{"formula": "tetragonal BeZnPb2As4", "sg": "I-4, no. 82", "case": "temperature: 300", "xc": "HSE06 hybrid DFT", "remark": "k-mesh untested", "lattice thermal conductivity in its best direction at 300 K by the Boltzmann equation in HSE06 [W/(m K)]": 10.94, "mean lattice thermal conductivity with one isotope of each element at 300 K by the Boltzmann equation in HSE06 [W/(m K)]": 10.41, "lattice thermal conductivity along a at 300 K by the Boltzmann equation in HSE06 [W/(m K)]": 10.94, "lattice thermal conductivity along b at 300 K by the Boltzmann equation in HSE06 [W/(m K)]": 10.94, "lattice thermal conductivity along c at 300 K by the Boltzmann equation in HSE06 [W/(m K)]": 9.03}
{"formula": "monoclinic As2Se3", "sg": "P21/c, no. 14", "case": "temperature: 300", "xc": "HSE06+D3", "lattice thermal conductivity in its best direction at 300 K by the Boltzmann equation in HSE06 [W/(m K)]": 3.53, "mean lattice thermal conductivity with one isotope of each element at 300 K by the Boltzmann equation in HSE06 [W/(m K)]": 2.25, "share of the heat-carrying phonons' scattering that is by four-phonon collisions at 300 K by the Boltzmann equation in HSE06 [%]": 7.2, "free path beyond which half of the heat is carried at 300 K by the Boltzmann equation in HSE06 [nm]": 18.8, "lattice thermal conductivity along a at 300 K by the Boltzmann equation in HSE06 [W/(m K)]": 2.17, "lattice thermal conductivity along b at 300 K by the Boltzmann equation in HSE06 [W/(m K)]": 0.95, "measured": "As2Se3 (amorphous): thermal conductivity 0.24 W/(m K)"}